Calculated properties

## PtPd4Bi [C2/m], Sn substituting for Bi, 1 in 6
HSE06 results
density of states N(E) averaged over approximately EF ± 0.4 eV: 0.499 states/eV per atom

## hexagonal Ni5Ir(10-10) [P-62m], 11.3 Å film
LDA results
remark: doubtful: it includes the strain energy of another functional's geometry
γ_surf: 3.00 J/m²

## cubic Cu3Fe4DyO12 [Im-3], neutral point defect V_Cu, 40-atom cell
r2SCAN results
density of states N(E) averaged over approximately EF ± 0.4 eV: 0.357 states/eV per atom
spin polarisation in the vicinity of the Fermi level: -29.65 %
net magnetic moment of the simulation cell (spin only): 35.12 Bohr magnetons
maximum spin magnetic moment on a single atom: 4.865 Bohr magnetons

## orthorhombic Co2Hf5Sb [Fmmm], point defect Zr_Hf (3-fold site), 1 in 20
HSE06 results
remark: doubtful: it includes the strain energy of another functional's geometry
substitutional energy: -0.09 eV

## rhombohedral B4P2AsSb(11-20) [R3m], 5.1 Å film
PBEsol results
γ_surf: 1.54 J/m²

## tetragonal AgLaO(100) [P4/nmm], 6.0 Å film
MS0 results
VBM depth below vacuum: 2.31 eV

## orthorhombic GaInFeO4 [Imma], neutral point defect V_Ga, 28-atom cell
TM results
density of states N(E) averaged over approximately EF ± 0.4 eV: 0.226 states/eV per atom
spin polarisation in the vicinity of the Fermi level: -80.26 %
net magnetic moment of the simulation cell (spin only): 19 Bohr magnetons
maximum spin magnetic moment on a single atom: 3.978 Bohr magnetons

## hexagonal InPd6Sb [P-6m2]
HSE06 results
density of states N(E) averaged over approximately EF ± 0.4 eV: 0.293 states/eV per atom

## cubic NaFr2AsBr6 [Fm-3m]
HSE12 results
calculated electronic band gap: 3.47 eV

## Ca4Sn2S3O5 [Pm]
PBEsol results
V/N: 17.2 Å³ per atom

## monoclinic PtSn2S6 [C2/m]
rev-vdW-DF2 results
effective mass of electrons: 0.44 mₑ

## tetragonal Cu2La(110) [I4_1/amd], 12.7 Å film
LDA results
calculated electronic band gap: 0.00 eV

## tetragonal In12La3Ca [P4/mmm], neutral point defect In_i, 32-atom cell
PBEsol results
density of states N(E) averaged over approximately EF ± 0.4 eV: 0.479 states/eV per atom

## orthorhombic Ta7GeCo4 [Immm], close pair
r2SCAN results
d_min(Ge–Ge): 3.066 angstrom

## cubic AlPd4 [P2_13], point defect Ni_Pd (site 1 of 2), 6.25% Ni
r2SCAN+rVV10 results
density of states N(E) averaged over approximately EF ± 0.4 eV: 0.666 states/eV per atom

## Ti4Co3 [P63/m], (0001) surface, 8.4 Å film
r2SCAN results
average nearest-neighbour interatomic distance: 2.341 angstrom
film thickness (nucleus to nucleus): 6.708 angstrom
shortest nearest-neighbor distance: 2.310 angstrom